DFT results

Task: estimate the HSE06 result for a B substitutional on Si in scheelite-type zirconium silicate (1 of 10 replaced) (remark: doubtful: it includes the strain energy of another functional's geometry).
Answer: ΔE_sub 5.00 eV